{"compound": "Ba₃Bi(BO₃)₃", "space_group": "R3̄", "method": "DFT-r2SCAN", "electrons per atom (filled shells, B 2p)": 1.1, "band centre from the valence band top (filled shells, B 2p) [eV]": -4.48, "electrons per atom (filled shells, O 2p)": 5.1, "band centre from the valence band top (filled shells, O 2p) [eV]": -2.90}
{"compound": "ScVSbO₆", "space_group": "C2/c", "method": "r²SCAN+U", "electrons per atom (filled shells, Sc 3d)": 1.1, "band centre from the valence band top (filled shells, Sc 3d) [eV]": -3.97, "electrons per atom (filled shells, V 3d)": 2.9, "band centre from the valence band top (filled shells, V 3d) [eV]": -3.44, "electrons per atom (filled shells, Sb 5s)": 0.7, "band centre from the valence band top (filled shells, Sb 5s) [eV]": -8.86}
{"compound": "Ca₂Pt₄CuSb₃", "space_group": "P4̄m2", "method": "DFT-r2SCAN", "electrons per atom (filled shells, Sb 5p)": 3.7, "band centre from the Fermi level (filled shells, Sb 5p) [eV]": -4.14}
{"compound": "RbFeCl₄", "space_group": "Pnma", "method": "r²SCAN+U+rVV10", "electrons per atom (filled shells, Rb 4p)": 6.0, "band centre from the valence band top (filled shells, Rb 4p) [eV]": -8.53, "electrons per atom (filled shells, Fe 3d)": 5.8, "band centre from the valence band top (filled shells, Fe 3d) [eV]": -5.11, "electrons per atom (filled shells, Cl 3p)": 5.6, "band centre from the valence band top (filled shells, Cl 3p) [eV]": -1.33}
{"compound": "Cu₆GeWS₈", "space_group": "P6₃mc", "method": "DFT-r2SCAN", "electrons per atom (filled shells, Cu 3d)": 9.7, "band centre from the valence band top (filled shells, Cu 3d) [eV]": -2.31, "electrons per atom (filled shells, Ge 4s)": 1.3, "band centre from the valence band top (filled shells, Ge 4s) [eV]": -10.53, "electrons per atom (filled shells, Ge 4p)": 2.1, "electrons per atom (filled shells, W 5d)": 4.9}
{"compound": "Li₂EuHfF₈", "space_group": "I4̄", "method": "DFT-r2SCAN", "electrons per atom (filled shells, F 2p)": 5.6, "band centre from the valence band top (filled shells, F 2p) [eV]": -8.38}
{"compound": "LiEuPS4", "space_group": "I41/acd", "method": "DFT-r2SCAN", "electrons per atom (filled shells, Eu 5d)": 1.1, "electrons per atom (filled shells, Eu 4f)": 7.0, "band centre from the valence band top (filled shells, Eu 4f) [eV]": -0.09, "electrons per atom (filled shells, P 3p)": 2.8, "electrons per atom (filled shells, S 3p)": 4.6, "band centre from the valence band top (filled shells, S 3p) [eV]": -4.40}
{"compound": "Ba₂SrTi₃O₉", "space_group": "Cmm2", "method": "DFT-r2SCAN", "electrons per atom (filled shells, Ba 5p)": 5.9, "band centre from the valence band top (filled shells, Ba 5p) [eV]": -10.19, "electrons per atom (filled shells, Ti 3d)": 2.0, "band centre from the valence band top (filled shells, Ti 3d) [eV]": -3.15, "electrons per atom (filled shells, O 2p)": 5.1, "band centre from the valence band top (filled shells, O 2p) [eV]": -2.20}
{"compound": "Sr₂PdZn₄Ge₃", "space_group": "P4̄m2", "method": "DFT-r2SCAN", "electrons per atom (filled shells, Ge 4p)": 4.0, "band centre from the Fermi level (filled shells, Ge 4p) [eV]": -2.79}
{"compound": "FrBe2(BO3)F2", "space_group": "R32", "method": "DFT-r2SCAN", "electrons per atom (filled shells, B 2p)": 1.1, "band centre from the valence band top (filled shells, B 2p) [eV]": -3.94, "electrons per atom (filled shells, O 2p)": 5.0, "band centre from the valence band top (filled shells, O 2p) [eV]": -2.57, "electrons per atom (filled shells, F 2p)": 5.7, "band centre from the valence band top (filled shells, F 2p) [eV]": -1.93}
{"compound": "Sr₂Ag₃AuGa₄", "space_group": "P4̄m2", "method": "DFT-r2SCAN", "electrons per atom (filled shells, Ag 4d)": 9.7, "band centre from the Fermi level (filled shells, Ag 4d) [eV]": -5.30, "electrons per atom (filled shells, Au 5d)": 9.6, "band centre from the Fermi level (filled shells, Au 5d) [eV]": -4.93, "electrons per atom (filled shells, Ga 4s)": 1.5, "band centre from the Fermi level (filled shells, Ga 4s) [eV]": -6.18}
{"compound": "NaPuCl₆", "space_group": "Fm3̄m", "method": "r²SCAN+U", "electrons per atom (filled shells, Pu 6d)": 2.4, "electrons per atom (filled shells, Pu 5f)": 4.8, "band centre from the valence band top (filled shells, Pu 5f) [eV]": -1.82, "electrons per atom (filled shells, Cl 3p)": 5.3, "band centre from the valence band top (filled shells, Cl 3p) [eV]": -1.19}
{"compound": "Y₄AgInO", "space_group": "Cmcm", "method": "DFT-r2SCAN", "electrons per atom (filled shells, In 5p)": 2.7, "band centre from the Fermi level (filled shells, In 5p) [eV]": -1.52, "electrons per atom (filled shells, O 2p)": 4.9, "band centre from the Fermi level (filled shells, O 2p) [eV]": -5.91}
{"compound": "Fe₂HfSb", "space_group": "P6₃/mmc", "method": "DFT-r2SCAN", "electrons per atom (filled shells, Fe 3d)": 6.9, "band centre from the Fermi level (filled shells, Fe 3d) [eV]": -2.13, "electrons per atom (filled shells, Hf 5d)": 3.2, "band centre from the Fermi level (filled shells, Hf 5d) [eV]": -2.31, "electrons per atom (filled shells, Sb 5s)": 1.5, "band centre from the Fermi level (filled shells, Sb 5s) [eV]": -10.68}
{"compound": "K₂Pr₂IrO₇", "space_group": "R3̄c", "method": "DFT-r2SCAN", "electrons per atom (filled shells, O 2p)": 4.9, "band centre from the valence band top (filled shells, O 2p) [eV]": -2.16}
{"compound": "Ba₄PdBi₈", "space_group": "Pmm2", "method": "r²SCAN+rVV10", "electrons per atom (filled shells, Bi 6p)": 3.7, "band centre from the Fermi level (filled shells, Bi 6p) [eV]": -2.25}